RPBE//rev-vdW-DF2 predicts that N₂O(ads) → NO(ads) + N(ads) on Ir(111) at a CH₂CHCH₂ precoverage of 2.9 nm⁻² (A = 1.03 nm²) (remark: not checked against measurements) has a ΔrE for separately adsorbed species of -1.05 eV.